{"formula": "substrate-free ZrO₂ film 6 cation layers thick, cut parallel to the (1̄11) plane of the monoclinic P21/c crystal", "case": "clean film with 1 Ba on the Zr sublattice and 1 O vacancy per cell (A = 44 Å²), Ba in the second-outermost cation layer", "xc": "r2SCAN+rVV10", "remark": "not checked against measurements", "effective coordination number averaged over Ba sites": 7.2, "⟨d_bond⟩ of Ba [Å]": 2.629, "avg. Ba partial charge (Bader) [e]": 1.55, "minimum distance between Ba and the oxygen vacancy [Å]": 1.45, "mean change in the vectors of bonds distant from the dopant sites [Å]": 0.02}